- Ga$_{26}$ZrAs$_{27}$ (space group F-43m, no. 216): DFT (r2SCAN) bulk modulus B 71 GPa
- Sn$_{2}$InPt$_{2}$ (space group P6$_{3}$/mmc, no. 194): DFT (r2SCAN) bulk modulus B 118 GPa